B3LYP-D4/C-PCM gives the aqueous ScCl2(H2O)-OSc(OH)2(H2O) + HCl reaction (Sc–O cleavage, Sc2O3 cluster model) (via initial addition of the incoming ligand to the metal, 1 M etchant as a preformed complex, 3 added explicit waters) (remark: this method missed its lab check; the metal has fewer neighbors than in many solids, so may react far more easily than its film; the metal may hold too few waters; ωB97M-V's barriers on metals are below measured ones; forms with a further bridge, which can be much lower, were left out) a Gibbs energy change at 25 °C on going from the structure at the foot of the ωB97M-V barrier to the one at its top of 56.6 kJ/mol. B3LYP-D4/C-PCM predicts that the aqueous oxidation of the Ge-Si bond of Ge(SiH3)2(OH)-SiH3 (a cluster model of SiGe) by ClO⁻ (3 further explicit waters, etchant at 1 mol/L, multistep oxidation) (remark: this method missed its lab check; only the oxidant's O transfer was searched, and its Cl transfer may be much faster; ωB97M-V's barriers for Ge and SiGe are far above those from measured etch rates) has a Gibbs energy change at 25 °C on going from the structure at the foot of the ωB97M-V barrier to the one at its top of 36.8 kJ/mol. B3LYP-D4/C-PCM predicts that the aqueous cleavage of the In-N bond of InCl2(H2O)-NHIn(OH)2(H2O) (a cluster model of InN) by HF (3 further explicit waters, etchant at 1 mol/L, a path on which the metal first binds the new group) (remark: this method missed its lab check; the metal has fewer neighbors than in many solids, so may react far more easily than its film; the metal may hold too few waters; ωB97M-V's barriers on metals are below measured ones; forms with a further bridge, which can be much lower, were left out) has a Gibbs energy change at 25 °C on going from the structure at the foot of the ωB97M-V barrier to the one at its top of 69.1 kJ/mol. B3LYP-D4/C-PCM gives the aqueous cleavage of the Si-O bond of Si(C(CH3)3)(CH3)2-OSiH3 (a cluster model of a silylated oxide or low-k film) by HF with H3O⁺ (3 additional explicit water molecules, 1 M preassociated etchant, direct pathway without adduct formation) (remark: this method missed its lab check) a Gibbs energy change at 25 °C on going from the structure at the foot of the ωB97M-V barrier to the one at its top of 118.2 kJ/mol.